First-principles data

formula, symmetry, system, theory, remark, result
SiSe2, P3121, "+1% biaxial strain in the (0001) plane, other dimensions held", RPBE, -, strain-induced change in total energy 1.204 meV atom⁻¹; avg. in-plane stress (+ = tension) 0.433 GPa
Zn5MnO6, P3m1, +1.5% uniaxial strain along [11-20], rigid-ion Morse (force field), -, strain-induced change in total energy 0.764 meV atom⁻¹; uniaxial stress σ (positive in tension) 1.341 GPa
Mo3TaTi2, Cmmm, -2% biaxial strain in the (001) plane, PET-OMAD-S (machine-learned potential), -, strain-induced change in total energy 7.750 meV atom⁻¹; avg. in-plane stress (+ = tension) -3.993 GPa
K2SeBr6, Fm-3m, +1.5% biaxial strain in the (001) plane, SevenNet-l3i5 (machine-learned potential), -, strain-induced change in total energy 0.569 meV atom⁻¹; avg. in-plane stress (+ = tension) 0.172 GPa
B4 MgO, -, +2.25% shear strain between [1-100] and [11-20], rigid-ion Morse (force field), -, strain-induced change in total energy 0.524 meV atom⁻¹; shear stress 0.620 GPa
Ga7P5As2, R3m, "+3% biaxial strain in the (10-10) plane, other dimensions held", GFN1-xTB (tight binding), -, strain-induced change in total energy 18.64 meV atom⁻¹; avg. in-plane stress (+ = tension) 4.053 GPa
hexagonal close-packed Al, -, -1% biaxial strain in the (0001) plane, rVV10, doubtful, strain-induced change in total energy 0.793 meV atom⁻¹
α-Ga2O3, -, +1.2% uniaxial strain along [0001], MACE-MPA-0 (machine-learned potential), -, strain-induced change in total energy 1.110 meV atom⁻¹; uniaxial stress σ (positive in tension) 2.981 GPa
LiKSe, P4/nmm, +1.6% uniaxial strain along [100], r2SCAN+D3(BJ), -, strain-induced change in total energy 0.906 meV atom⁻¹; uniaxial stress σ (positive in tension) 0.761 GPa
MgB2TiO6, R-3, -1.6% biaxial strain in the (11-20) plane, SevenNet-0 (machine-learned potential), -, strain-induced change in total energy 4.017 meV atom⁻¹; avg. in-plane stress (+ = tension) -4.440 GPa
ordered Ga0.5Al0.5P, P3m1, +1.2% biaxial strain in the (11-20) plane, GFN1-xTB (tight binding), -, strain-induced change in total energy 2.767 meV atom⁻¹; avg. in-plane stress (+ = tension) 1.670 GPa
Ga3InTe2Se2, P3m1, -1.6% biaxial strain in the (0001) plane, PBE+D3(BJ), -, strain-induced change in total energy 4.312 meV atom⁻¹; avg. in-plane stress (+ = tension) -1.498 GPa
ordered Mg0.25Zn0.75O, P3m1, +1% biaxial strain in the (0001) plane, DFT-PBEsol, -, strain-induced change in total energy 1.453 meV atom⁻¹; avg. in-plane stress (+ = tension) 2.067 GPa
Pt5NiGe2Si2, Cm, "-3% biaxial strain in the (001) plane, other dimensions held", DFT (LDA), doubtful, strain-induced change in total energy 42.31 meV atom⁻¹
theta-Ga2Cu, -, +1% uniaxial strain along [110], CHGNet 0.3.0 (machine-learned potential), -, strain-induced change in total energy 0.154 meV atom⁻¹; uniaxial stress σ (positive in tension) 0.293 GPa
C, Fmmm, +1% uniaxial strain along [100], DFT (LDA), -, strain-induced change in total energy 2.156 meV atom⁻¹; uniaxial stress σ (positive in tension) 10.70 GPa